Calculated properties

Crystal  Space group  Method  Remark  top zone-centre optical mode [cm⁻¹]
MnRu₂In₃  P4/mmm  DFT-PBEsol  without LO-TO splitting  209
TaCuGa₂  P4/mmm  DFT-PBEsol  without LO-TO splitting  243